First-principles data

Pt2 cluster adsorbed on monolayer MoTe2, lowest flat-lying form
functional: r2SCAN+rVV10
d_min(Pt-Pt) in the cluster: 3.34 Å
shortest distance to a surface Te atom: 2.48 Å
net Bader charge of the cluster: -0.94 e
cluster net spin magnetic moment from Hirshfeld analysis: 0.0 μB
cluster adhesion energy referenced to the unrelaxed gas-phase cluster in its supported shape (positive means bound): 6.10 eV